Computed values

[r²SCAN] InTlK2I4 (space group P2/m, No. 10) (remark: doubtful): orientationally averaged effective hole mass (harmonic average) = 1.335 m₀
[GGA-PBEsol] Ga3CuP2Se2 (space group P-4m2, No. 115): orientationally averaged effective hole mass (harmonic average) = 0.188 m₀, polycrystalline shear modulus in the Voigt-Reuss-Hill approximation = 39.65 GPa, modulus of elasticity (Hill average) = 101.7 GPa, stiffness matrix element C11 = 139.7 GPa, stiffness matrix element C12 = 33.74 GPa
[r²SCAN] RbHCl2 (space group I4/mcm, No. 140) (remark: doubtful): orientationally averaged effective hole mass (harmonic average) = 1.578 m₀
[AM05] ThLi2Rb2O4 (space group C2/m, No. 12) (remark: doubtful): orientationally averaged effective hole mass (harmonic average) = 3.191 m₀